DFT results

[r2SCAN ΔSCF on r2SCAN+rVV10 geometries] adsorbate-free Al (111) facet, surface Al atom (bonded to 9 Al, and to Zr of the adsorbate; level with the adsorbate-free surface's top heavy atom; one of 2 alike) beside intact adsorbed ZrCl4, adsorbate coverage of 0.91 per nm² (remark: its lab check passed, but had no case like this): Al 2p3/2 BE (vs. EF, one-point calibration to experiment) = 72.42 eV, Al 2p3/2 binding energy shift relative to the substrate peak = -0.23 eV, Al 2p3/2 initial-state shift vs. the substrate line = -0.26 eV, Al 2p3/2 final-state shift vs. the substrate line = 0.03 eV
[r2SCAN ΔSCF on r2SCAN+rVV10 geometries] dehydrated amorphous SiO2 with strained, exposed Si sites and 1.4 free OH/nm², Br atom (bonded to Si of the surface; accepting an H bond from O) of reacted HfBr4 (split into Br3Hf (on O and Si) and Br (on Si)), adsorbate coverage of 0.69 per nm² (remark: not checked against measurements; one small patch, and a learned potential made the glass; the surface is metastable, as it has a lower form; other products may be lower): ΔEB(Br 3d5/2) relative to Hf-bonded Br in HfBr4 gas = -0.29 eV, initial-state term of ΔEB(Br 3d5/2) relative to Br attached to Hf in HfBr4 gas = -0.02 eV, final-state contribution to the Br 3d5/2 core-level shift relative to Br bonded to Hf in gas-phase HfBr4 = -0.27 eV
[DFT (PBEsol)] N interstitial at the Σ5 (210)[001] symmetric tilt grain boundary in CsCl-type RuAl, 1 solute atom per 1.19 nm² (remark: not checked against measurements): Rice-Wang change in cleavage work per impurity atom (negative when embrittling), impurity at its minimum-energy site on either cleaved surface = -1.18 eV
[ωB97M-V//ωB97X-D3(BJ)] the gas-phase dissociative ionization e⁻ + GeHCl2 → GeCl2 + H⁺ + 2 e⁻ (remark: not checked against measurements): thermodynamic threshold energy at 0 K = 14.69 eV
[r2SCAN+rVV10] Mn-doped monoclinic Hf0.5Zr0.5O2 (P21/c) with Mn on 6.25% of cation sites and charge-compensating vacancies on 3.12% of O sites, σ = 0, single SQS configuration, Hf15Zr15Mn2O62: effective CN of Mn = 5.6, mean interatomic distance from Mn to its bonded neighbors = 2.161 angstrom, effective CN of Hf = 6.6, mean interatomic distance from Hf to its bonded neighbors = 2.122 angstrom, effective CN of Zr = 6.5, mean interatomic distance from Zr to its bonded neighbors = 2.132 angstrom
[ωB97X-D3(BJ)] gaseous RhS2, name: rhodium disulfide (remark: a ground state's spin is unsure; a species has a lower, rearranged form): ZPE = 0.072 eV
[DFT (PBEsol)] amorphous Al2O3 with 7.2 OH/nm², band of the Si-O stretch of O bonded to Al and Si (mixed with the Al-O stretch of O bonded to Al and Si; one mode per cell) at the reacting site after the step O-H* + SiMe3(NMe2) → O-SiMe3* + HNMe2, in-plane cell area of 1.1 nm² (remark: not checked against measurements; one small patch, and a learned potential made the glass; the product may have lower forms): absolute IR intensity A per cell (E-field perpendicular to the surface) = 180 km/mol
[HSE06 on r2SCAN+rVV10 geometries] Li dopant on the Al sublattice at the (11-20)-plane 180° domain wall in wurtzite AlN, armchair inversion domain boundary, supercell charge -2, wall cross-section 107 Å² per defect, wall advancing without bending (remark: not checked against measurements; uncorrected for its images' field, which can attract the wall): Ea for the wall step through the defect, easier direction = 1.671 eV, barrier to the wall stepping through the defect in the less favourable direction = 1.671 eV, maximum cumulative energy rise as the domain wall passes the defect, easier direction = 2.139 eV, overall activation energy for the domain wall to cross the defect, harder direction = 2.140 eV
[r2SCAN+rVV10 with HSE06 band edges] 2H-MoS2, interstitial Si atom, using elemental reference phases for the atomic chemical potentials (remark: a lower state may be missing; not checked against measurements): energy of defect formation with the Fermi level at the gap centre = 3.09 eV, defect charge state q (EF at midgap) = 2 e
[ωB97M-V//ωB97X-D3(BJ)] dissociative attachment of a free electron to TaCl3 (gas phase, products TaCl2⁻ and Cl) (remark: not checked against measurements; a ground state's spin is unsure; spin-contaminated): thermodynamic threshold energy at 0 K = 3.26 eV
[r2SCAN+rVV10] ZrO2 (polar orthorhombic Pca2₁) doped with Y on 6.25% of the cation sublattice and charge-balanced by vacancies on 1.56% of O sites, cell relaxed to zero stress, single Zr30Y2O63 SQS, all units switched together through Pbcm, oxygen penetrating the cation planes (remark: this method missed its lab check; real films switch at far lower fields): forward-switching intrinsic Ec, from the steepest gradient of the energy–polarization path = 15.3 MV/cm, intrinsic switching field from the maximum slope of the energy path, backward = 14.1 MV/cm
[r2SCAN meta-GGA] amorphous InGaZnO_x (In/Ga/Zn molar ratio 1/1/4), Zn atom (bonded to 4 O; 3.82 Å from the defect) at interstitial H (charge -1; as a hydroxyl; nearest metals Ga at 2.5 Å, Zn at 2.7 Å, In at 2.8 Å, Ga at 3.4 Å and Zn at 3.6 Å) (remark: such values missed their lab check; a learned potential made the glass; metals trap two of the electrons, and in HSE06 such forms are almost never as stable as charge +1; includes a lasting rearrangement of the glass; the sign means little, as η is near 1): zinc-67 quadrupolar coupling C_Q = 25.2 MHz, quadrupole asymmetry parameter η = 0.91
[RPBE//rev-vdW-DF2] cyclo[C(CC)CCCHCHCH]* → CCHCHCHC(C)CC* on Mo(321) (remark: not checked against measurements): energy of reaction with all species adsorbed separately = 0.22 eV
[r2SCAN meta-GGA] MoP (P-6m2, No. 187), free-standing wire, 1.18 nm across and running along [0001],, longitudinal transport at 300 K, one 24-atom Mo12P12 unit per period, from projections onto atom-centered spheres (remark: another spin state competes): ballistic conductance fraction at undercoordinated sites = 60.0 %
[PBE0-D3(BJ)//ωB97X-D3(BJ)] the gas-phase protolysis MoO2Br2 + HI → MoO2BrI + HBr (remark: the same calculation in ωB97M-V missed its lab check on activation energies): 298 K activation enthalpy for the singlet channel measured from the separated-reactant asymptote = 41.8 kJ mol⁻¹
[spin-polarized r2SCAN+rVV10 on geometries relaxed without spin] ferroelectric Pca2_1 Hf0.5Zr0.5O2(001) film sandwiched between Ti-terminated TiN(111) electrodes under short-circuit conditions, 8 cation planes thick, ordered alloy, at -2% biaxial strain, rock-salt TiN strained to fit the film, abrupt single-domain model, polarization counted from cubic fluorite (remark: the same calculation in r2SCAN+rVV10 missed its lab check; includes any change in the interface's bonding): electron barrier change ΔΦn upon polarization switching (away from the electrode minus toward it) = 0.40 eV
[optB88-vdW//rev-vdW-DF2] SiI* dissociation to I* + Si* over Si-terminated NiSi2(111) (remark: the same calculation in rev-vdW-DF2 missed its lab check; the saddle is mainly another motion than the bond's breaking): activation energy from the adsorbed reactant = 0.30 eV
[HSE06 (partly with r2SCAN force constants) + T-matrix and Boltzmann transport] MgO (Fm-3m), As on O's site, charge +1, 2 unpaired electrons, no free-carrier scattering, 1e20 defects/cm³ (remark: the same calculation in r2SCAN missed its lab check on dopants that give free carriers; the defect's scattering is probably a little low; leaves out scattering by the defect's spin or reorientation): phonon thermal conductivity at 200 K = 47.5 W/mK, phonon thermal conductivity at 400 K = 27.2 W/mK, phonon thermal conductivity at 600 K = 18.9 W/mK
[detailed balance with unit sticking on optB88-vdW//rev-vdW-DF2] tmeda adsorbed on Ni/Si-terminated NiSi(111), tmeda: tetramethylethylenediamine (remark: the same calculation in rev-vdW-DF2 missed its lab check on binding energies): log10(kd/s⁻¹) for desorption at 200 °C = 1.6, log10(kd/s⁻¹) for desorption at 300 °C = 4.6, log10(kd/s⁻¹) for desorption at 400 °C = 6.7
[PBE0-D3(BJ)/SMD//B3LYP-D4 with 12 explicit outer waters] the aqueous equilibrium [SnCl2(H2O)4]²⁺ + Cl⁻ ⇌ [SnCl3(H2O)3]⁺ + H2O (remark: the same calculation in ωB97M-V/SMD missed its lab check; the method's mean absolute error on like measurements is 2.2 log units): decadic logarithm of the complexation constant at 25 °C = 3.2
[LAK on r2SCAN geometries] amorphous InGaZnO_x (In/Ga/Zn molar ratio 1/3/2), metal with the most spin at an O vacancy holding one H (charge 0; with one electron trapped on metals) (remark: not checked against measurements; a learned potential made the glass; the isotropic part lacks core polarization; such forms are almost never the stable ones; some sites may ionize in a larger cell): isotropic ⁶⁹Ga hyperfine coupling (mean over 14 sites where that is Ga) = 2135 MHz, isotropic ⁶⁹Ga hyperfine coupling (lowest of 14 sites where that is Ga) = 1101 MHz, isotropic ⁶⁹Ga hyperfine coupling (highest of 14 sites where that is Ga) = 3825 MHz, scatter (1σ) of the isotropic ⁶⁹Ga hyperfine coupling (over 14 sites where that is Ga) = 758 MHz
[r2SCAN meta-GGA] amorphous InGaZnO4 containing an H_i defect, in charge state +1, bonded as H–O(Ga)(Zn)2 with O–Ga 1.88 Å and O–Zn 2.09, 2.25 Å, next O 2.33 Å from H (remark: a learned potential made the glass; this method's wavenumbers just missed their lab check): harmonic O-H stretching frequency = 3608 cm-1, oxygen–hydrogen bond length = 0.973 angstrom, Bader charge of H = 0.60 e
[r2SCAN meta-GGA] ordered Hf0.5Zr0.5O2 (Pc, No. 7), interstitial Ar (Ar_i) diffusion, an ordered alloy, path: the lowest for long-range travel along one line, charge 0 (remark: depends on the cell's size; a rival form or path lies close; not checked against measurements): activation energy for migration under hydrostatic strain, volume change -1.5% = 1.546 eV, activation energy for migration under hydrostatic strain, volume change +1.5% = 1.555 eV, diffusion barrier at -2% equibiaxial strain in the (001) plane = 1.274 eV, diffusion barrier under uniaxial [100] loading, strain -1% = 1.500 eV, diffusion barrier under uniaxial [100] loading, strain +1% = 1.632 eV
[r2SCAN meta-GGA] NiAl (Pm-3m), (111) surface, 16.5 Å slab, relaxed in the 1×1 cell, cut between atomic planes 0.83 Å apart, with Ni outermost on one side and Al on the other, on the side cut with Ni outermost, for the Al atom 0.50 Å below the outermost atom: outward relaxation relative to the bulk-terminated position = 0.07 angstrom, magnitude of the lateral shift from the unrelaxed bulk position = 0.00 angstrom, net Bader charge = 1.66 e, d_min(Al-Ni) = 2.389 angstrom
[PBE0-D3(BJ)/SMD//B3LYP-D4] the aqueous reaction HBr + GaCl2(PH2)(H2O) → PH3 + GaBrCl2(H2O), undissociated molecules at 1 mol/L in pure water, no explicit solvent (remark: checked against only a few measurements): ΔG_rxn at 25 °C = -69.9 kJ mol⁻¹
[rev-vdW-DF2] the reaction Co(Cp)* → Co(cyclo[CCHCHCHCH])* + H* on Si-terminated CoSi2(111) (remark: this method missed its lab check): activation energy from the adsorbed reactant = 1.92 eV
[r2SCAN meta-GGA] amorphous InGaZnO_x (In/Ga/Zn molar ratio 2/1/1), O atom (neighbours Ga at 1.87 Å (which has 4 O), Ga at 1.99 Å (4 O), Zn at 2.06 Å (4 O), Zn at 2.12 Å (4 O); 2.55 Å from the defect) at an O vacancy holding one H (charge +1; as H on metal; the missing O was bonded to 2 In, 1 Ga and 1 Zn; nearest metals In at 2.1 Å, Zn at 2.2 Å, In at 2.2 Å, Ga at 2.5 Å and Zn at 3.0 Å) (remark: not checked against measurements; a learned potential made the glass; without the cell's charged background, about 0.2 eV higher per unit of positive charge; with the core hole its sign may differ): O 1s XPS binding energy shift (initial-state approximation) referenced to the mean of all O sites in the defect-free film = 0.89 eV, change in the atom's initial-state O 1s binding energy on introducing the defect = 0.50 eV
[r2SCAN meta-GGA] O vacancy near an interface of the Hf0.5Zr0.5O2/SiO2/Si(001) stack, 4.7 Å into the amorphous Hf0.5Zr0.5O2 from interface 3, the second interface of SiO2 with Hf0.5Zr0.5O2, at a site bonded to 2 Hf + 1 Zr (remark: one site in one model; a metastable level in HSE06; the glass itself may hold the carrier; includes a wider rearrangement of the stack; not converged with the cell's size; the same calculation in HSE06 missed its lab check): Et − Ev (+1/0), Si = 0.28 eV
[detailed balance with unit sticking on r2SCAN+rVV10//rev-vdW-DF2] atomic Cl adsorbed on Sc/Si-terminated ScSi(010) (axes c < a < b) (remark: the same calculation in rev-vdW-DF2 missed its lab check on binding energies; the program warned about an electronic state): log10(kd/s⁻¹) for desorption at 200 °C = -38.2, log10(kd/s⁻¹) for desorption at 300 °C = -29.1, log10(kd/s⁻¹) for desorption at 400 °C = -22.7
[r2SCAN-D4//ωB97X-D3(BJ)] the gas-phase dissociative electron attachment e⁻ + Si(nBu)F3 → Si(nBu)F2 + F⁻ (remark: not checked against measurements): thermodynamic threshold energy at 0 K = 3.60 eV
[r2SCAN ΔSCF on r2SCAN+rVV10 geometries] bare W(110), C atom (bonded to O and 2 C, and to W of the surface) of intact adsorbed acetylacetone (enol), coverage 0.88 per nm² (remark: its lab check passed, but had no case like this): C 1s BE (vs. EF, one-point calibration to experiment) = 285.99 eV
[r2SCAN meta-GGA] Al3Nb (I4/mmm, No. 139), Nb-on-Al antisite defect, DO22 phase, 4-fold site with -4m2 symmetry: relaxation volume V_rel calculated with a supercell of 108 lattice sites = 7.1 Å3, QTAIM charge of the Nb antisite atom = 0.05 e